Formula, Case, Method, Remark, Result
low-density non-crystalline InGaZnO4 (mass density 4.75 g/cm³), "Ga atom (bonded to 4 O at 1.82 to 1.85 Å), quenched structure 6, no defects", r²SCAN, such values missed their lab check; a learned potential made the glass, quadrupole interaction constant C_Q of the ⁷¹Ga nucleus 10.1 MHz; asymmetry parameter η of the electric field gradient tensor 0.54
Ga2O3 with an amorphous structure, "Ga atom (bonded to 4 O at 1.85 to 1.88 Å) (the higher in coupling of 2 such), quenched structure 4, no defects", r²SCAN with semicore states, such values missed their lab check; a learned potential made the glass, quadrupole interaction constant C_Q of the ⁷¹Ga nucleus 38.7 MHz
"amorphous multicomponent oxide with In, Ga and Zn cations in a mole ratio of 2:2:1", "Ga atom (bonded to 5 O; 2.42 Å from the defect) at interstitial H (charge +1; as a hydroxyl; nearest metals Ga at 2.4 Å, Zn at 2.5 Å, Ga at 2.5 Å, Ga at 2.8 Å and In at 2.9 Å)", r²SCAN, such values missed their lab check; a learned potential made the glass; includes a lasting rearrangement of the glass, quadrupole interaction constant C_Q of the ⁷¹Ga nucleus 16.8 MHz; asymmetry parameter η of the electric field gradient tensor 0.52
amorphous indium gallium oxide with an atomic In:Ga ratio of 1:1, "Ga atom (with a share of the trapped electrons; neighbours O at 1.86, 1.91 and 1.93 Å; nearest metal Ga at 2.43 Å; 2.97 Å from the defect) at interstitial H (charge -1; as a hydroxyl; nearest metals Ga at 2.4 Å, In at 2.6 Å, Ga at 2.9 Å, Ga at 3.0 Å and Ga at 3.1 Å)", LAK on r²SCAN geometries, "such values missed their lab check; a learned potential made the glass; metals trap two of the electrons, and in HSE06 such forms are almost never as stable as charge +1; includes a lasting rearrangement of the glass; the sign means little, as η is near 1", quadrupole interaction constant C_Q of the ⁷¹Ga nucleus -17.8 MHz; asymmetry parameter η of the electric field gradient tensor 0.99